DFT (r2SCAN) gives the (101) surface of Pr2Mo4O15 in P-1 a specific surface energy of 0.41 J m-2.
r2SCAN+rVV10 predicts that the (111) InSnF3 surface in Cm, No. 8 (remark: perhaps lowered by a distortion) has a specific surface energy of 0.29 J m-2.
r2SCAN+rVV10 gives the (110) Al5As3Se3 surface in Pmm2, No. 25 a specific surface energy of 0.97 J m-2.
DFT (r2SCAN) predicts that the (0001) V3MoO6 surface in R3, No. 146 has a specific surface energy of 1.65 J m-2.
DFT (r2SCAN) gives the (110) calcium dicarbide surface in I4/mmm, No. 139 a specific surface energy of 0.46 J m-2.
DFT (r2SCAN) predicts that the (10-10) dirubidium disulfide surface in P-62m, No. 189 has a specific surface energy of 0.32 J m-2.
DFT (r2SCAN) gives the (11-2) V5Pt surface in C2/m, No. 12 a specific surface energy of 2.80 J m-2.
DFT (r2SCAN) predicts that the (100) SrIr4B4 surface in P4_2/n, No. 86 has a specific surface energy of 1.51 J m-2.
DFT (r2SCAN) predicts that the (211) surface of Ti2CoNi in Fm-3m has a specific surface energy of 2.31 J m-2.
r2SCAN+rVV10 gives the (0001) LiMn3S6 surface in P-3m1, No. 164 a specific surface energy of 0.19 J m-2.
DFT (r2SCAN) gives the (110) LaMoO4 surface in C2/c, No. 15 a specific surface energy of 0.89 J m-2.
r2SCAN+U predicts that the (210) surface of Ni7O8 in Fm-3m (remark: may be polar) has a specific surface energy of 1.76 J m-2.
DFT (r2SCAN) gives the (001) surface of SrCa(O2)2 in P4/mmm a specific surface energy of 0.27 J m-2.
DFT (r2SCAN) predicts that the (021) surface of Hf2ZrO in Cc has a specific surface energy of 1.93 J m-2.
r2SCAN+rVV10 predicts that the (312) surface of chalcopyrite AgInS2 in I-42d has a specific surface energy of 0.67 J m-2.
r2SCAN+rVV10 predicts that the (001) tetrafluorobenzoquinone surface in P2_1/c, No. 14 has a specific surface energy of 0.15 J m-2.
DFT (r2SCAN) predicts that the (109) TbPtGe2 surface in Immm, No. 71 has a specific surface energy of 1.17 J m-2.
DFT (r2SCAN) gives the (011) Pt3Si surface in Pnma, No. 62 a specific surface energy of 1.51 J m-2.
DFT (r2SCAN) gives the (112) strontium tellurate surface in I4_1/a, No. 88 a specific surface energy of 0.69 J m-2.
DFT (r2SCAN) predicts that the (110) Li2PbGeS4 surface in I-42m, No. 121 has a specific surface energy of 0.46 J m-2.
DFT (r2SCAN) gives the (211) calcium copper titanium oxide surface in Im-3, No. 204 a specific surface energy of 1.42 J m-2.
DFT (r2SCAN) gives the (011) SrCaAl2Si2N6 surface in P1, No. 1 a specific surface energy of 1.78 J m-2.
DFT (r2SCAN) predicts that the (110) surface of KAsO2 in Cc (remark: may be polar) has a specific surface energy of 0.32 J m-2.
r2SCAN+rVV10 gives the (001) surface of alpha-BaZr(PO4)2 in C2/m a specific surface energy of 0.87 J m-2.